Calculated properties

With r2SCAN, we obtain for MoFePt2 (space group I4/mmm) a shear modulus G of 116 GPa and an E-modulus of 300 GPa.

Calculations on chalcopyrite BeGeAs2 with r2SCAN+rVV10 yield an average volume per atom of 19.6 A^3/atom.

With r2SCANh, we obtain for NaLuZnWO6 (space group P21) a computed lowest direct bandgap of 4.63 eV, a computed E_g (with SOC) of 4.44 eV, a mass density of 8.03 g/cc and an E_hull (compound itself excluded from the hull) of 26 meV per atom.

With r2SCAN+rVV10, we obtain for silver bismuth telluride (space group R-3m, rhombohedral) a computed energy gap of 0.00 eV. In the lab, AgBiTe2 (rocksalt (B1), Fm-3m) shows a band gap of 0.3 eV.

With r2SCAN, we obtain for InCuCa2 (space group P-3m1, trigonal) an enthalpy of formation of -0.32 eV atom⁻¹.

With r2SCAN, we obtain for AgGa2ZrO6 (space group P21/m) (remark: the magnetic order is undecided) a largest site-resolved magnetic moment of 0.45 μ_B, a saturation magnetization of 0.10 T, an unsigned degree of spin polarisation at E_F of 100 % and an energy by which FM order is favored over the best competing order of 2 meV per magnetic atom.

With r2SCAN, we obtain for Nb6InTe3Se5 (11-20) (space group P-6, hexagonal) a surface formation energy of 0.75 J m⁻².

With r2SCAN, we obtain for LuEr2C2 (space group C2/m, monoclinic) (remark: 4f moments left out; the magnetic order is undecided) a largest site-resolved magnetic moment of 0.06 μ_B, a saturation magnetization of 0.12 T and an unsigned degree of spin polarisation at E_F of 51 %.

Calculations on mullite-type Fe4Bi2O9 with r2SCAN yield an energy gain ΔE of the lowest spin order identified, collinear or noncollinear, vs. the candidate's own order of 8.0 meV per magnetic atom, an energy gain of noncollinear order at fixed geometry of 10.2 meV per magnetic atom, a relative spin angle θ for the closest neighbors that are not collinear of 154 °, an energy lowering from the most stable collinear to a non-collinear spin structure of 8.0 meV per magnetic atom, a stabilisation energy of non-coplanar magnetic order with respect to the lowest-energy planar or collinear order of 0.0 meV per magnetic atom and a stabilization energy of the lowest collinear or noncollinear state relative to the ferromagnet of 292 meV per magnetic atom.

Calculations on orthorhombic barium metasilicate with r2SCAN yield an enthalpy of formation of -3.23 eV atom⁻¹. Measurements on BaSiO3 (P212121) find a formation enthalpy of -1623.6 kJ/mol (298 K).

With r2SCAN, we obtain for Ni2Cr3C (100) (space group P4132, cubic) a surface formation energy of 2.34 J m⁻².

With r2SCAN+rVV10, we obtain for GeTa2O7 (space group C2, monoclinic) an average volume per atom of 12.4 A^3/atom.

Calculations on AlFe4Ge2Si4 (space group I4/mmm, tetragonal) (without spin polarization) with r2SCAN yield a mass density of 5.78 g/cc, a cohesive energy E_c of 4.54 eV atom⁻¹ and a density of states at the Fermi energy of 0.359 per eV per atom.

Calculations on AlO4N (11-20) (space group P63/m, hexagonal) with r2SCAN (remark: may be polar) yield a surface formation energy of 0.43 J m⁻².

Calculations on InMo2Ti (space group F-43m, cubic) with r2SCAN yield a computed energy gap of 0.00 eV.

Calculations on Bi (space group I41/a) with r2SCAN+rVV10 yield a computed energy gap of 0.00 eV. In experiments on Bi (phase not stated), the band gap is 0.8 eV (monolayer, planar honeycomb bonded to SiC(0001), topologically nontrivial gap).